DFT results

According to transition-state theory on ωB97M-V//r2SCAN+rVV10, the reaction C7H5O2* + H* → PhCOOH at a full inhibitor layer of benzoic acid (bound by PhCOOH + OH* → C7H5O2* + H2O; 3.4 per nm²) on amorphous SiO2 film surface with an areal OH density of 4.1/nm² (1.45 nm² cell) (remark: r2SCAN+rVV10 missed its lab check on layers' densities and losses; one patch of a glass that a learned potential made; the slab has a lower form; with estimated vibrations) has an activation energy from the local Arrhenius slope for gaseous product desorption at 250 °C of 0.91 eV and a log10 of the desorption rate constant of the gaseous product in s⁻¹ at 250 °C of 8.5.

According to transition-state theory on HSE06-D3(BJ)//r2SCAN+rVV10, the reaction [C6H6N]H* + Ru(EtCp)2 → [C6H6N]Ru(EtCp)* + EtCpH (Ru(EtCp)2 = bis(ethylcyclopentadienyl)ruthenium) at a full inhibitor layer of aniline (bound by aniline → aniline*; 3.3 per nm²), less one molecule per cell, on amorphous HfO2 slab terminated by 6.7 F per nm² (1.19 nm² cell, gas at 10 Pa) (remark: not checked against measurements; one patch of a glass that a learned potential made; other bonds change too; the slab has a lower form; with estimated vibrations) has an activation energy from the local Arrhenius slope for gaseous product desorption at 250 °C of 0.77 eV and a log10 of the desorption rate constant of the gaseous product in s⁻¹ at 250 °C of 10.8.